Relaxed structures from a DFT study of these cases:
- an N vacancy with added H near the interface of SiO2 on the polar faces of GaN
- an N vacancy near the interface of SiO2 on the polar faces of GaN

They can include metastable forms and reference structures, such as a clean host or a free molecule. Learned potentials proposed many of the starting structures, and made any amorphous part.

A periodic cell (Ga79H7N74O73Si33, charge +1, net moment 1 μB), relaxed in r2SCAN:
266
Lattice="11.4786 0 0 -0.4415 11.4701 0 0.483 -0.349 25.1699" pbc="T T T"
N 2.282 8.873 0.427
N 8.44 7.221 0.509
N 4.58 11.139 0.595
N 9.362 4.201 0.711
N 3.189 5.756 0.691
N 0.094 6.5 0.706
N 5.395 8.049 0.66
N 1.876 0.483 0.85
N 0.994 3.487 0.844
N 6.225 4.909 0.753
N 10.693 9.58 0.827
N 7.708 10.376 0.845
N 10.3 1.206 0.907
N 7.177 1.954 0.918
N 4.107 2.747 0.979
Ga 7.995 5.454 1.249
Ga 1.853 7.089 1.243
Ga 10.234 7.753 1.248
Ga 4.051 9.377 1.196
Ga 3.706 0.905 1.342
Ga 4.96 6.247 1.311
Ga 7.183 8.571 1.309
Ga 1.012 10.112 1.311
Ga 6.742 0.132 1.376
Ga 8.966 2.446 1.436
Ga 2.747 4.017 1.419
Ga 11.109 4.759 1.352
Ga 0.549 1.722 1.496
Ga 5.869 3.22 1.544
Ga 9.441 10.907 1.49
N 1.863 7.07 3.234
N 10.224 7.785 3.247
N 4.065 9.353 3.204
N 6.739 0.14 3.344
N 3.671 0.922 3.335
N 11.129 4.734 3.317
N 8.03 5.505 3.276
N 4.916 6.327 3.252
N 7.174 8.549 3.271
N 1.004 10.09 3.278
N 0.572 1.691 3.419
N 8.943 2.445 3.394
N 2.754 3.993 3.361
N 9.405 10.856 3.417
N 5.867 3.245 3.49
Ga 6.24 5.096 3.892
Ga 3.17 5.794 3.916
Ga 0.096 6.534 3.895
Ga 8.484 7.272 3.935
Ga 5.388 8.098 3.89
Ga 2.329 8.835 3.917
Ga 10.728 9.55 3.942
Ga 1.903 0.392 3.96
Ga 10.284 1.175 4.025
Ga 7.189 1.91 4.01
Ga 4.073 2.705 4.005
Ga 0.988 3.484 3.99
Ga 9.363 4.243 3.957
Ga 7.625 10.327 3.963
Ga 4.53 11.103 3.953
N 1.9 0.381 5.918
N 7.207 1.853 5.948
N 1.018 3.45 5.925
N 9.403 4.21 5.912
N 3.197 5.764 5.868
N 0.113 6.513 5.874
N 8.472 7.222 5.911
N 5.413 8.094 5.868
N 2.339 8.831 5.884
N 10.738 9.54 5.899
N 7.644 10.291 5.923
N 4.543 11.098 5.923
N 10.298 1.145 5.974
N 4.117 2.713 5.966
H 6.724 4.532 6.328
Ga 11.181 4.716 6.537
Ga 4.924 6.34 6.493
Ga 1.881 7.05 6.502
Ga 10.265 7.78 6.545
Ga 6.764 0.073 6.58
Ga 3.648 0.887 6.567
Ga 0.601 1.664 6.575
Ga 8.96 2.42 6.554
Ga 5.892 3.046 6.647
Ga 2.76 3.993 6.565
Ga 7.182 8.527 6.577
Ga 4.087 9.331 6.575
Ga 1.006 10.079 6.578
Ga 9.416 10.805 6.554
Ga 8.185 5.47 6.672
N 1.933 7.029 8.426
N 6.769 0.111 8.535
N 3.646 0.881 8.514
N 0.613 1.652 8.531
N 8.927 2.431 8.478
N 5.846 3.183 8.55
N 2.724 3.99 8.499
N 11.148 4.694 8.479
N 5.012 6.237 8.462
N 10.264 7.777 8.493
N 7.202 8.534 8.536
N 4.128 9.295 8.543
N 9.437 10.79 8.502
N 8.049 5.485 8.588
N 1.017 10.075 8.554
Ga 10.279 1.148 9.034
Ga 0.165 6.502 9.011
Ga 4.036 2.701 9.094
Ga 2.336 8.779 9.149
Ga 4.548 11.11 9.145
Ga 1.91 0.377 9.246
Ga 7.186 1.906 9.174
Ga 0.982 3.44 9.205
Ga 9.395 4.183 9.165
Ga 6.267 4.957 9.247
Ga 3.224 5.754 9.16
Ga 8.519 7.277 9.225
Ga 5.464 8.004 9.196
Ga 10.751 9.524 9.222
Ga 7.681 10.317 9.186
N 10.239 1.164 10.908
N 0.232 6.502 10.871
N 3.988 2.738 10.968
N 7.134 1.933 11.107
N 9.368 4.183 11.09
N 3.243 5.752 11.079
N 2.379 8.78 11.093
N 7.747 10.344 11.129
N 4.541 11.13 11.122
N 0.909 3.412 11.224
N 6.222 4.935 11.246
N 8.516 7.251 11.187
N 5.491 8.026 11.212
N 1.936 0.388 11.296
N 10.796 9.465 11.257
Ga 4.134 9.317 11.493
Ga 11.118 4.827 11.627
Ga 6.806 0.135 11.726
Ga 0.439 1.55 11.731
Ga 8.932 2.393 11.696
Ga 5.724 3.097 11.746
Ga 10.359 7.573 11.694
Ga 9.545 10.887 11.701
Ga 3.755 1.027 11.772
Ga 2.728 3.991 11.801
Ga 8.022 5.43 11.779
Ga 1.907 6.979 11.783
Ga 7.273 8.596 11.902
Ga 1.102 10.015 11.93
Ga 4.92 6.249 11.961
O 10.633 6.037 13.062
O 10.972 0.312 13.198
O 4.89 2.022 13.216
H 2.758 3.968 13.324
H 1.706 6.894 13.292
O 8.938 1.959 13.451
O 6.208 11.282 13.461
O 8.184 5.294 13.565
O 7.398 8.91 13.693
O 1.48 9.754 13.669
O 4.813 6.359 13.779
Si 9.832 0.903 14.276
Si 9.607 5.565 14.254
Si 7.078 10.33 14.424
Si 4.969 2.413 14.824
O 8.512 11.086 14.752
O 6.068 3.626 14.868
O 10.145 4.224 14.947
O 3.183 8.07 14.893
Si 2.4 9.484 14.952
O 3.556 10.638 14.964
Si 3.947 6.661 15.116
O 3.515 2.901 15.331
O 2.832 5.476 15.315
O 9.637 6.814 15.28
O 10.593 1.662 15.481
O 0.988 3.495 15.668
O 6.106 10.222 15.729
O 5.447 1.189 15.751
Si 10.902 3.194 15.936
Si 2.499 4.015 15.93
O 7.386 5.829 16.031
Si 4.744 11.07 15.99
Si 6.787 4.303 16.163
O 1.546 9.548 16.308
Si 8.53 6.938 16.443
O 4.805 6.778 16.525
O 8.197 8.517 16.648
O 7.912 3.281 16.701
O 10.507 9.871 16.855
O 5.628 4.433 17.295
O 10.359 3.353 17.469
O 2.622 4.105 17.514
Si 0.5 9.591 17.512
Si 9.027 9.645 17.486
O 4.227 10.802 17.497
O 8.113 10.968 17.677
Si 5.279 5.928 17.849
O 9.128 6.469 17.87
Si 8.829 3.196 18.047
O 0.523 8.172 18.314
O 0.918 10.801 18.526
O 6.61 6.423 18.681
O 8.589 1.812 18.826
Si 2.749 4.868 18.915
O 4.066 5.821 18.904
Si 4.879 -0.175 19.027
Si 8.014 0.313 18.988
O 9.376 9.186 19.009
O 6.423 0.279 19.139
O 8.363 4.357 19.089
Si 8.143 5.966 19.061
O 1.461 5.804 19.199
O 3.993 1.16 19.293
Si 0.996 7.3 19.599
O 2.908 3.664 19.96
O 4.033 10.049 20.012
Si 1.193 -0.133 20.054
O 1.638 1.408 20.281
Si 3.119 2.105 20.288
O 2.273 8.045 20.253
O 8.146 11.072 20.336
Si 9.431 10.1 20.355
O 8.604 6.616 20.46
O 10.694 11.099 20.476
O 11.24 7.131 20.659
Si 2.87 9.384 20.938
O 1.681 10.473 21.053
Si 9.774 7.365 21.293
O 9.48 8.95 21.479
O 3.937 2.206 21.68
O 5.342 0.06 22.323
O 3.236 8.954 22.474
Si 4.818 1.491 22.805
O 9.664 6.758 22.825
O 5.734 8.978 23.37
O 4.905 4.48 23.499
O 11.053 4.585 23.549
O 2.306 5.068 23.527
O 1.097 7.668 23.507
O 6.034 2.247 23.587
O 9.749 2.232 23.634
O 8.35 4.432 23.65
O 6.966 6.573 23.642
O 1.11 1.217 23.738
O 7.781 -0.229 23.813
O 4.271 6.925 23.783
O 8.313 8.645 23.836
Si 2.265 8.724 23.767
Ga 5.596 10.714 23.758
O 9.908 10.66 23.826
Ga 0.739 5.915 23.903
Si 8.522 7.058 23.929
O 1.611 10.219 23.874
O 3.694 1.041 23.96
Si 9.776 3.773 24.049
Ga 6.588 4.014 23.954
Ga 10.845 0.903 24.094
Si 3.755 5.4 24.059
Si 5.729 7.58 24.054
Si 8.439 10.182 24.239
Si 2.299 0.296 24.255
H 1.481 3.079 24.99
H 11.121 9.35 24.979
H 7.62 1.584 25.061
H 4.696 2.421 25.134

A periodic cell (Ga79H7N74O73Si33), relaxed in r2SCAN:
266
Lattice="11.4786 0 0 -0.4415 11.4701 0 0.483 -0.349 25.1699" pbc="T T T"
N 2.276 8.886 0.426
N 8.433 7.227 0.519
N 4.576 11.154 0.594
N 9.347 4.219 0.721
N 6.218 4.923 0.744
N 3.183 5.764 0.68
N 0.089 6.511 0.707
N 5.392 8.066 0.655
N 0.989 3.498 0.845
N 10.687 9.59 0.83
N 7.702 10.392 0.844
N 1.873 0.495 0.854
N 10.293 1.219 0.914
N 7.162 1.977 0.937
N 4.119 2.763 0.992
Ga 1.851 7.095 1.246
Ga 4.048 9.389 1.2
Ga 7.972 5.464 1.304
Ga 4.957 6.256 1.324
Ga 10.226 7.761 1.258
Ga 7.177 8.582 1.316
Ga 1.007 10.123 1.319
Ga 6.738 0.151 1.385
Ga 3.707 0.924 1.352
Ga 8.956 2.46 1.448
Ga 2.748 4.026 1.419
Ga 11.1 4.769 1.359
Ga 0.544 1.734 1.505
Ga 9.435 10.918 1.498
Ga 5.871 3.265 1.601
N 4.899 6.348 3.228
N 1.851 7.083 3.228
N 4.057 9.372 3.197
N 6.736 0.149 3.347
N 3.67 0.935 3.341
N 11.124 4.742 3.318
N 7.992 5.507 3.306
N 10.217 7.792 3.251
N 7.173 8.559 3.27
N 0.999 10.1 3.28
N 0.569 1.699 3.424
N 8.94 2.453 3.402
N 2.751 3.999 3.357
N 9.403 10.865 3.421
N 5.871 3.284 3.527
Ga 3.169 5.808 3.908
Ga 0.092 6.541 3.9
Ga 8.472 7.265 3.942
Ga 5.379 8.106 3.884
Ga 2.327 8.841 3.915
Ga 10.723 9.554 3.945
Ga 1.904 0.403 3.963
Ga 10.279 1.185 4.031
Ga 7.178 1.928 4.02
Ga 4.085 2.723 4.015
Ga 0.989 3.495 3.992
Ga 9.347 4.26 3.962
Ga 7.621 10.332 3.967
Ga 4.528 11.112 3.959
Ga 6.185 5.164 4.132
N 1.905 0.383 5.92
N 1.035 3.449 5.926
N 9.437 4.206 5.912
N 3.199 5.773 5.855
N 0.123 6.519 5.877
N 8.485 7.214 5.919
N 5.411 8.104 5.855
N 2.34 8.834 5.879
N 10.742 9.541 5.901
N 7.655 10.278 5.924
N 4.543 11.093 5.928
N 10.305 1.144 5.98
N 7.22 1.815 5.951
N 4.133 2.711 5.977
Ga 5.067 6.218 6.316
Ga 8.961 2.424 6.55
Ga 11.199 4.719 6.531
Ga 1.909 7.044 6.492
Ga 10.27 7.776 6.543
Ga 6.77 0.052 6.575
Ga 3.656 0.887 6.565
Ga 0.608 1.668 6.572
Ga 2.782 4.009 6.551
H 6.974 4.289 6.564
Ga 7.176 8.511 6.562
Ga 4.098 9.309 6.563
Ga 1.013 10.078 6.57
Ga 9.419 10.803 6.552
Ga 5.917 3.024 6.666
Ga 8.186 5.45 6.675
N 5.043 6.211 8.403
N 1.945 7.024 8.419
N 6.778 0.098 8.536
N 3.651 0.87 8.516
N 0.62 1.649 8.532
N 8.933 2.427 8.48
N 2.736 3.984 8.491
N 11.161 4.691 8.478
N 10.277 7.775 8.496
N 7.214 8.526 8.529
N 4.137 9.284 8.539
N 1.024 10.071 8.55
N 9.444 10.787 8.505
N 5.844 3.155 8.577
N 8.074 5.489 8.608
Ga 10.285 1.146 9.029
Ga 0.181 6.497 9.002
Ga 4.038 2.692 9.092
Ga 3.265 5.754 9.116
Ga 5.471 7.966 9.148
Ga 2.345 8.771 9.133
Ga 4.557 11.098 9.133
Ga 1.916 0.369 9.235
Ga 7.194 1.894 9.174
Ga 0.998 3.441 9.191
Ga 9.407 4.18 9.162
Ga 6.278 4.949 9.223
Ga 8.531 7.274 9.221
Ga 10.76 9.52 9.212
Ga 7.686 10.303 9.179
N 10.25 1.157 10.909
N 0.242 6.495 10.867
N 3.991 2.727 10.97
N 3.261 5.746 11.05
N 7.146 1.92 11.111
N 9.381 4.173 11.094
N 2.387 8.775 11.082
N 7.756 10.336 11.128
N 4.55 11.119 11.117
N 0.923 3.408 11.218
N 6.234 4.925 11.242
N 8.53 7.247 11.192
N 5.505 8.01 11.191
N 1.943 0.378 11.294
N 10.807 9.46 11.252
Ga 4.149 9.3 11.457
Ga 11.13 4.82 11.62
Ga 6.813 0.123 11.72
Ga 0.454 1.55 11.71
Ga 8.941 2.385 11.696
Ga 5.732 3.09 11.729
Ga 10.372 7.569 11.681
Ga 9.554 10.877 11.695
Ga 3.762 1.014 11.76
Ga 2.742 3.993 11.786
Ga 8.032 5.422 11.77
Ga 1.927 6.968 11.76
Ga 4.932 6.24 11.941
Ga 7.278 8.586 11.891
Ga 1.112 10.003 11.919
O 10.654 6.023 13.066
O 10.965 0.286 13.203
O 4.897 2.015 13.216
H 2.769 3.988 13.311
H 1.742 6.883 13.272
O 6.654 -0.186 13.461
O 8.946 1.953 13.455
O 8.195 5.291 13.561
O 7.393 8.906 13.689
O 1.48 9.738 13.665
O 4.813 6.356 13.768
Si 9.618 5.558 14.246
Si 9.833 0.888 14.274
Si 7.074 10.325 14.419
Si 4.973 2.404 14.817
O 8.505 11.081 14.768
O 6.073 3.618 14.872
O 3.19 8.065 14.905
Si 2.398 9.475 14.947
O 10.145 4.218 14.957
O 3.546 10.636 14.972
Si 3.954 6.653 15.106
O 3.522 2.896 15.332
O 2.836 5.471 15.313
O 9.644 6.806 15.278
O 10.597 1.649 15.48
O 0.992 3.485 15.666
O 6.099 10.212 15.725
O 5.446 1.183 15.753
Si 10.905 3.181 15.932
Si 2.502 4.009 15.922
O 7.393 5.817 16.033
Si 4.741 11.065 15.99
Si 6.794 4.292 16.164
O 1.537 9.533 16.303
Si 8.536 6.928 16.438
O 4.815 6.762 16.517
O 8.196 8.507 16.645
O 7.918 3.269 16.704
O 10.502 9.868 16.859
O 5.638 4.421 17.3
O 10.367 3.338 17.471
O 2.622 4.104 17.509
Si 0.497 9.589 17.509
Si 9.02 9.638 17.484
O 4.231 10.797 17.5
O 8.103 10.959 17.678
Si 5.287 5.918 17.844
O 9.134 6.463 17.868
Si 8.836 3.187 18.047
O 0.518 8.177 18.324
O 0.922 10.806 18.513
O 6.616 6.415 18.68
O 8.593 1.804 18.828
Si 2.75 4.866 18.909
O 4.07 5.815 18.898
Si 4.877 -0.177 19.03
Si 8.011 0.307 18.991
O 9.362 9.177 19.006
O 6.42 0.282 19.144
O 8.373 4.351 19.087
Si 8.151 5.961 19.061
O 1.464 5.806 19.191
O 3.989 1.159 19.289
Si 0.997 7.299 19.604
Si 1.191 -0.134 20.044
O 2.903 3.661 19.953
O 4.03 10.05 20.016
O 1.635 1.406 20.275
Si 3.117 2.104 20.289
O 2.277 8.041 20.253
O 8.141 11.062 20.337
Si 9.429 10.093 20.351
O 8.611 6.612 20.458
O 10.688 11.098 20.452
O 11.242 7.121 20.663
Si 2.867 9.383 20.944
O 1.671 10.466 21.041
Si 9.777 7.359 21.303
O 9.491 8.947 21.475
O 3.935 2.209 21.676
O 5.326 0.066 22.337
O 3.229 8.958 22.477
Si 4.812 1.503 22.817
O 9.659 6.761 22.832
O 5.735 8.989 23.36
O 4.902 4.494 23.487
O 2.305 5.091 23.509
O 1.089 7.683 23.507
O 9.746 2.249 23.642
O 6.029 2.261 23.586
O 8.344 4.442 23.637
O 11.047 4.596 23.558
O 6.963 6.589 23.64
O 1.101 1.224 23.739
O 7.778 -0.222 23.804
O 4.27 6.938 23.778
Si 2.26 8.735 23.777
O 8.324 8.654 23.837
Ga 5.592 10.722 23.771
O 9.902 10.677 23.822
Ga 0.737 5.926 23.914
Si 8.518 7.063 23.943
O 1.617 10.236 23.869
O 3.681 1.071 23.966
Ga 6.583 4.03 23.974
Ga 10.836 0.919 24.11
Si 9.765 3.791 24.063
Si 3.753 5.412 24.056
Si 5.726 7.595 24.057
Si 8.435 10.193 24.242
Si 2.293 0.312 24.263
H 1.473 3.087 24.991
H 11.114 9.358 24.983
H 7.592 1.621 25.081
H 4.732 2.438 25.15

A periodic cell (Ga79H7N74O73Si33, charge +4), relaxed in r2SCAN:
266
Lattice="11.4786 0 0 -0.4415 11.4701 0 0.483 -0.349 25.1699" pbc="T T T"
Ga 5.814 3.094 0.442
N 2.294 8.867 0.417
N 8.461 7.234 0.451
N 9.408 4.163 0.632
N 3.186 5.744 0.632
N 5.416 8.062 0.602
N 4.589 11.132 0.58
N 0.096 6.486 0.668
N 1.903 0.486 0.837
N 7.237 1.885 0.762
N 1.019 3.481 0.841
N 10.707 9.58 0.81
N 7.719 10.36 0.824
N 10.307 1.201 0.877
N 4.03 2.709 0.916
N 6.243 4.894 0.998
Ga 8.107 5.46 1.127
Ga 1.843 7.088 1.22
Ga 10.261 7.757 1.227
Ga 4.052 9.369 1.186
Ga 11.133 4.748 1.331
Ga 4.902 6.311 1.251
Ga 7.198 8.562 1.291
Ga 1.023 10.109 1.293
Ga 6.749 0.105 1.37
Ga 3.715 0.86 1.397
Ga 8.971 2.438 1.412
Ga 2.752 4.035 1.442
Ga 0.556 1.713 1.479
Ga 9.453 10.903 1.472
Ga 6.289 4.936 3.016
N 8.107 5.501 3.162
N 4.935 6.285 3.226
N 1.881 7.036 3.221
N 10.235 7.773 3.224
N 4.083 9.312 3.202
N 6.734 0.112 3.329
N 11.129 4.714 3.299
N 7.173 8.523 3.254
N 1.01 10.066 3.262
N 3.669 0.877 3.353
N 0.57 1.673 3.407
N 8.931 2.433 3.369
N 2.752 3.983 3.372
N 9.403 10.844 3.402
N 5.859 3.252 3.774
Ga 9.356 4.235 3.926
Ga 3.205 5.776 3.923
Ga 0.1 6.516 3.876
Ga 8.489 7.245 3.892
Ga 5.403 8.035 3.889
Ga 2.331 8.809 3.908
Ga 10.729 9.537 3.926
Ga 1.878 0.359 3.964
Ga 10.281 1.159 4.016
Ga 7.217 1.843 3.996
Ga 4 2.654 4.002
Ga 0.972 3.467 3.986
Ga 7.633 10.295 3.954
Ga 4.534 11.058 3.965
H 5.953 3.599 4.73
N 1.855 0.349 5.916
N 0.991 3.434 5.921
N 9.338 4.208 5.894
N 3.217 5.727 5.885
N 0.096 6.494 5.86
N 8.477 7.249 5.877
N 5.416 8.025 5.882
N 2.333 8.805 5.881
N 10.729 9.544 5.884
N 7.629 10.272 5.914
N 4.534 11.075 5.929
N 10.262 1.147 5.964
N 7.174 1.848 5.955
N 4.026 2.648 5.972
Ga 11.173 4.697 6.545
Ga 1.842 7.035 6.512
Ga 10.284 7.805 6.546
Ga 6.76 0.025 6.609
Ga 3.579 0.811 6.597
Ga 0.568 1.646 6.592
Ga 8.933 2.413 6.581
Ga 2.719 3.966 6.608
Ga 7.176 8.519 6.605
Ga 4.07 9.326 6.594
Ga 0.988 10.053 6.599
Ga 9.404 10.799 6.563
Ga 8.377 5.582 6.732
Ga 4.705 6.501 6.726
Ga 5.735 2.754 6.76
N 1.918 7.015 8.431
N 6.747 0.106 8.549
N 3.628 0.869 8.53
N 0.594 1.64 8.535
N 8.906 2.422 8.489
N 2.693 3.983 8.528
N 11.117 4.685 8.474
N 10.242 7.768 8.487
N 9.421 10.779 8.502
N 5.822 3.184 8.557
N 8.017 5.478 8.573
N 4.969 6.248 8.567
N 7.181 8.528 8.551
N 4.115 9.285 8.55
N 1.002 10.061 8.565
Ga 0.139 6.494 9.03
Ga 10.265 1.132 9.059
Ga 7.186 1.89 9.221
Ga 3.984 2.688 9.15
Ga 0.943 3.422 9.242
Ga 9.378 4.164 9.194
Ga 3.16 5.735 9.248
Ga 2.321 8.768 9.183
Ga 7.673 10.314 9.218
Ga 4.527 11.098 9.191
Ga 1.885 0.365 9.286
Ga 6.246 4.955 9.287
Ga 8.503 7.289 9.263
Ga 5.454 8.036 9.284
Ga 10.735 9.516 9.252
N 10.219 1.158 10.922
N 0.216 6.498 10.88
N 3.971 2.737 11.005
N 7.116 1.931 11.131
N 9.345 4.182 11.101
N 3.211 5.742 11.143
N 2.364 8.773 11.114
N 7.732 10.34 11.147
N 0.881 3.404 11.243
N 8.497 7.248 11.201
N 4.523 11.126 11.155
N 1.92 0.389 11.309
N 6.206 4.931 11.259
N 5.471 8.036 11.262
N 10.778 9.461 11.275
Ga 4.106 9.322 11.575
Ga 8.92 2.39 11.727
Ga 11.098 4.827 11.655
Ga 10.345 7.565 11.731
Ga 9.529 10.886 11.737
Ga 6.794 0.129 11.765
Ga 3.742 1.024 11.828
Ga 0.414 1.537 11.78
Ga 5.709 3.093 11.798
Ga 8.007 5.429 11.814
Ga 1.875 6.984 11.833
Ga 2.694 3.975 11.855
Ga 7.264 8.597 11.949
Ga 4.903 6.247 12.006
Ga 1.085 10.017 11.955
O 10.607 6.049 13.062
O 10.98 0.336 13.209
O 4.894 2.022 13.241
H 1.642 6.919 13.335
H 2.714 3.917 13.373
O 8.93 1.96 13.472
O 6.208 11.255 13.488
O 8.177 5.288 13.589
O 7.422 8.901 13.727
O 1.511 9.796 13.677
O 4.822 6.364 13.807
Si 9.838 0.918 14.306
Si 9.601 5.572 14.28
Si 7.095 10.323 14.462
O 8.534 11.084 14.754
Si 4.983 2.429 14.859
O 6.077 3.647 14.875
O 10.168 4.231 14.941
O 3.178 8.082 14.878
Si 2.426 9.513 14.967
O 3.599 10.648 14.962
Si 3.944 6.679 15.142
O 3.527 2.913 15.349
O 2.837 5.486 15.328
O 9.644 6.832 15.284
O 10.599 1.679 15.5
O 1.002 3.505 15.691
O 5.477 1.204 15.77
O 6.132 10.232 15.769
Si 10.916 3.212 15.956
Si 2.51 4.026 15.953
O 7.39 5.871 16.039
Si 4.768 11.086 16.01
Si 6.794 4.341 16.169
O 1.583 9.605 16.324
Si 8.54 6.976 16.45
O 4.798 6.818 16.544
O 7.923 3.326 16.711
O 8.233 8.56 16.653
O 10.541 9.924 16.862
O 5.631 4.471 17.297
O 10.367 3.387 17.483
O 2.649 4.115 17.535
Si 0.53 9.648 17.523
Si 9.063 9.687 17.494
O 4.231 10.828 17.512
O 8.147 11.008 17.687
Si 5.285 5.963 17.859
O 9.139 6.505 17.878
Si 8.836 3.233 18.058
O 0.558 8.223 18.316
O 0.942 10.85 18.555
O 6.616 6.456 18.696
O 8.592 1.854 18.845
Si 2.763 4.9 18.921
O 4.081 5.849 18.926
Si 4.904 -0.141 19.032
Si 8.037 0.348 18.993
O 9.419 9.229 19.02
O 6.446 0.302 19.15
O 8.367 4.391 19.109
Si 8.149 5.999 19.057
O 1.471 5.834 19.192
O 4.029 1.203 19.312
Si 1.022 7.333 19.583
O 2.917 3.71 19.99
O 4.058 10.1 20.045
Si 1.219 -0.097 20.084
Si 3.157 2.155 20.291
O 2.301 8.06 20.265
O 8.17 11.112 20.349
O 1.694 1.433 20.356
Si 9.459 10.147 20.362
O 8.604 6.643 20.472
O 10.721 11.145 20.522
O 11.262 7.168 20.649
Si 2.885 9.408 20.928
O 1.694 10.486 21.081
Si 9.795 7.41 21.254
O 9.493 8.986 21.487
O 4.045 2.306 21.669
O 5.482 0.176 22.338
O 3.261 8.99 22.481
Si 4.855 1.554 22.799
O 9.697 6.781 22.802
O 5.752 8.972 23.282
Ga 6.638 4.322 23.391
O 4.893 4.538 23.379
O 11.069 4.575 23.472
O 2.297 5.069 23.475
O 1.107 7.678 23.498
O 9.761 2.195 23.559
O 6.079 2.419 23.647
O 8.387 4.434 23.642
O 6.97 6.515 23.59
O 1.133 1.236 23.746
Si 2.27 8.738 23.742
Ga 5.621 10.69 23.729
O 7.806 -0.233 23.793
Ga 0.727 5.926 23.844
O 4.282 6.94 23.754
O 8.24 8.637 23.801
O 9.931 10.624 23.824
O 3.716 1.067 23.912
Si 8.555 7.077 23.885
O 1.615 10.23 23.877
Si 9.837 3.725 23.985
Si 3.729 5.432 24.003
Si 5.738 7.596 24.001
Ga 10.869 0.875 24.05
Si 2.318 0.302 24.24
Si 8.455 10.166 24.216
H 7.926 1.277 24.948
H 1.51 3.075 24.986
H 11.136 9.352 24.962
H 4.158 2.219 25.131
